When TaNbPd6 (space group P-6m2) (-2% biaxial strain in the (11-20) plane) is calculated with BEEF-vdW, the density of states within about 0.2 eV of the Fermi energy is 0.566 states/eV per atom.

When La2CoPt3Ge4 (space group P-4m2, #115) (magnetic ordering: ferromagnetic) is calculated with optB86b-vdW, the density of states within about 0.4 eV of the Fermi energy is 0.548 states/eV per atom, the spin polarization ratio near the Fermi energy is -1.71 % and the largest local magnetic moment (spin contribution) is 0.973 μ_B.

We ran r2SCAN meta-GGA on FeCo6Sb (space group P4/mmm, #123) and found that its magnetic moment per atom is 1.46 μB per atom.

We ran HSE06+D3 on AlH2Br (space group C2/m, #12) and found that its mean first-shell distance ⟨R⟩ for the H site is 1.669 Å.

When Pb5HgSe3Te3 (space group P3m1) is calculated with revM11, the theoretical band-gap energy is 4.28 eV.

We ran HSE06 hybrid DFT on Sn2CrTe2F2 (space group P-4m2, #115) (ε_biax = +4.5% in the (001) plane, all other strains zero) (remark: not the ground state) and found that its largest local magnetic moment (spin contribution) is 3.896 μ_B.

When In5BP6 (space group C2/m, #12) is calculated with AM05, the average volume per atom is 19.4 Å^3/atom.

When C22H12Se4 (space group P-1, #2) is calculated with vdW-DF2, the average volume per atom is 12.4 Å^3/atom.

We ran r2SCAN meta-GGA on LaBiO3 (space group P-3m1, #164) and found that its formation energy is -2.49 eV/atom.

When VMnGaC (space group P63mc) is calculated with r2SCAN+rVV10, the theoretical band-gap energy is 0.00 eV.

We ran MS-B86bl on Cd4MnPd5 (space group P4/mmm, #123) (remark: not the ground state) and found that its magnetic moment per atom is 0.45 μB per atom.

We ran PBEsol+SOC on CdCoO2 (space group P4/nmm) (remark: not the ground state) and found that its density of states within about 0.2 eV of the Fermi energy is 0.768 states/eV per atom, its largest local magnetic moment (spin contribution) is 2.570 μ_B and its maximum on-site orbital magnetic moment (absolute value) is 0.248 μ_B.